First-principles data

Q: What does PET-OMAD-S (machine-learned potential) give for HfZrCN [R3m] (-2% biaxial strain in the (0001) plane)?
A: The atomic volume is 11.7 Å3/atom.

Task: estimate the optB88-vdW result for HfZr3O8 [Pmmm] (at 9 GPa).
Answer: atomic volume 10.8 Å3/atom

Task: estimate the WC result for Sn2GeSi [No. 25] (+1% biaxial strain in the (001) plane, other dimensions held).
Answer: density of electronic states g(E) within roughly 0.2 eV on either side of the Fermi level 0.061 states/eV per atom

Q: What does PBE give for WTaGe2Si2 [No. 99]?
A: The atomic volume is 15.1 Å3/atom.